DFT results

DFT (PBEsol) gives a neutral tellurium monovacancy (6-fold site) in a sheet of ScTe3 (32-site supercell) a near-Fermi-level density of states (DOS, window half-width ≈ 0.4 eV) of 0.291 states/eV per atom.